| formula | symmetry | system | method | remark | resonance frequency for phonon scattering [THz] |
|---|---|---|---|---|---|
| 4H-SiC | P63mc | Mn on Si's site, 4H polytype, quasi-cubic (k) Si site, charge -2, 5 unpaired electrons | PBEsol (partly with r2SCAN force constants) + T-matrix | not checked against measurements; the defect's scattering is probably a little low; a weak resonance can come from the cell's size; leaves out scattering by the defect's spin or reorientation | 5.4 |